- the gas-phase dissociative electron attachment e⁻ + PbI3 → PbI2 + I⁻: PBE0-D3(BJ)//ωB97X-D3(BJ) (remark: not checked against measurements) thermochemical onset at 0 K -2.24 eV
- neutral Zr atom interacting with a neutral Hg atom in vacuum, lowest of the calculated electronic states: scalar-relativistic r2SCAN highest occupied molecular orbital (HOMO) energy at r = 0.35 Å -2.36 eV, highest occupied molecular orbital (HOMO) energy at r = 0.4 Å -2.60 eV, highest occupied molecular orbital (HOMO) energy at r = 0.45 Å -2.78 eV, highest occupied molecular orbital (HOMO) energy at r = 0.5 Å -3.01 eV, highest occupied molecular orbital (HOMO) energy at r = 0.6 Å -3.24 eV, highest occupied molecular orbital (HOMO) energy at r = 0.7 Å -3.21 eV
- diamond cubic Si, Zn substitutional next to a Ge substitutional, charge +1, spin 3/2, about C3v symmetry, nucleus: Si with 4 Si at 2.36 Å, 5.92 Å from the atom with the most spin, mean of 3 alike: HSE06 (remark: the ground state is unsure; probably depends on the cell's size; sensitive to the k-mesh; the isotropic part lacks core polarization) ²⁹Si A-tensor principal component of least magnitude -1.16 MHz, ²⁹Si A-tensor principal component of second-largest magnitude -1.20 MHz, largest-magnitude principal component of A(²⁹Si) -6.23 MHz
- 5-fold site on the ScF<sub>3</sub>(100) surface, top Sc atom (originally bonded to 5 F) carrying 3 I (the surface has 3 F fewer), 1.62 nm² slab cell: r2SCAN+rVV10 (remark: a state may be metastable) Bader charge q of the scandium atom 2.08 e, Σq_Bader over the ligands -1.87 e, outward displacement Δz of the scandium atom 0.91 Å, shortest bond distance from the Sc atom to the surface 2.01 Å, N<sub>b</sub>(Sc–surface), remaining 3
- CH<sub>3</sub>I on the silicon-terminated PtSi(011) surface, Miller index referred to axes b < a < c: r2SCAN+rVV10//rev-vdW-DF2 (remark: the same calculation in rev-vdW-DF2 missed its lab check on binding energies) ΔG<sub>ads</sub> (harmonic approximation, 200 °C, 10 Pa) 0.43 eV, ΔG<sub>ads</sub> (harmonic approximation, 300 °C, 10 Pa) 0.64 eV, ΔG<sub>ads</sub> (harmonic approximation, 400 °C, 10 Pa) 0.85 eV
- aqueous-phase HCl attack that cleaves the Hf–O bond of the Hf-silicate model cluster Hf(OH)<sub>3</sub>-OSi(OH)<sub>3</sub>, via initial addition of the incoming ligand to the metal, 1 M etchant as a preformed complex, 3 added explicit waters: r2SCAN-D4/SMD//B3LYP-D4 (remark: this method missed its lab check; includes the metal's uptake of water; the metal may hold too few waters; forms with a further bridge, which can be much lower, were left out) Gibbs free energy of the reactant complex relative to the separated reactants at 25 °C -81.5 kJ/mol, activation free energy from the separated reactants to the first transition state (Hf–Cl bond formation) at 25 °C -39.0 kJ/mol, free-energy difference at 25 °C (first intermediate, with the bond intact and a non-water entering group attached to the metal, minus separated reactants) -70.8 kJ/mol, Gibbs free energy of TS2 (2 H transfers) relative to the separated reactants at 25 °C -35.9 kJ/mol, free energy of intermediate 2, with the bond unbroken and a new non-aqua ligand on the metal centre, relative to the isolated reactants at 25 °C -36.8 kJ/mol, Gibbs free energy change from the separated reactants to the product complex at 25 °C -50.3 kJ/mol
- AlN (wurtzite), Sc content 41.7% of cation sites, (0001)-oriented film at +2% epitaxial strain, biaxial, one Al<sub>28</sub>Sc<sub>20</sub>N<sub>48</sub> special quasirandom structure, uniform switching through the hexagonal layered (h-BN-type) phase: r2SCAN+rVV10 volume per cation at the transition state 21.72 Å3, c/a ratio at the transition state 1.306, computed E<sub>gap</sub> (at the transition state) 1.57 eV
- sapphire (Al<sub>2</sub>O<sub>3</sub>), H interstitial defect next to Al-site Ga, charge +1, atom: O with 1 H at 1.00 Å, 3 Al at 1.91 to 2.17 Å and 1 Ga at 2.28 Å, 1.0 Å from the defect: PBEsol ΔSCF on r2SCAN geometries (remark: such values missed their lab check) O 1s XPS chemical shift relative to the defect-free host 2.21 eV